| compound | system | functional | remark | Zn 1s XPS binding energy shift (initial-state approximation) referenced to the mean of all Zn sites in the defect-free film [eV] |
|---|---|---|---|---|
| amorphous InGaZnO4 of low density (5.24 g/cm³) | Zn atom (neighbours O at 1.92, 1.92, 2.04 and 2.22 Å; nearest metal Zn at 2.95 Å), defect-free, quenched sample 2 | r2SCAN | not checked against measurements; a learned potential made the glass | 0.15 |